{"compound": "amorphous gallium-zinc oxide (1:2 Ga:Zn)", "system": "nearest metal to an H on metal at an O vacancy holding two H (charge +2)", "method": "HSE06 ΔSCF on r2SCAN geometries", "remark": "not checked against measurements; a learned potential made the glass; without the cell's charged background, about 0.2 eV higher per unit of positive charge", "average Ga 2p binding energy shift for 4 sites occupied by Ga, with respect to the Ga average in the defect-free film [eV]": 0.44, "lowest shift in Ga 2p core-electron binding energy (ΔCEBE) among 4 gallium sites, measured from the gallium mean in the defect-free film [eV]": -0.04, "E_b(Ga 2p, highest of 4 Ga sites) − E_b(Ga 2p, defect-free film mean) [eV]": 1.04}
{"compound": "a-In–Ga–Zn–O with cation ratio In:Ga:Zn = 1:4:1", "system": "Ga atom (with a share of the trapped electrons; neighbours O at 1.93, 1.97, 2.05 and 2.09 Å; nearest metal Ga at 2.54 Å; 1.73 Å from the defect) at an O vacancy (charge 0; the missing O was bonded to 2 Ga; nearest metals Ga at 1.7 Å, Ga at 1.7 Å, Zn at 2.7 Å, Ga at 2.9 Å and Zn at 3.1 Å)", "method": "r2SCAN ΔSCF", "remark": "not checked against measurements; a learned potential made the glass", "Ga 2p core-level shift (CLS) from the mean Ga binding energy in the pristine film [eV]": -0.41}
{"compound": "amorphous Ga-Zn oxide (Ga:Zn = 5:1)", "system": "Ga atom (neighbours O at 1.88, 1.92, 1.93, 1.94 and 1.97 Å; nearest metal Ga at 2.79 Å; 2.29 Å from the defect) at interstitial H (charge +1; as a hydroxyl; nearest metals Ga at 2.3 Å, Ga at 2.3 Å, Ga at 2.5 Å, Ga at 3.3 Å and Ga at 3.3 Å)", "method": "LAK ΔSCF on r2SCAN geometries", "remark": "not checked against measurements; a learned potential made the glass; without the cell's charged background, about 0.2 eV higher per unit of positive charge", "Ga 2p core-level shift (CLS) from the mean Ga binding energy in the pristine film [eV]": 0.33}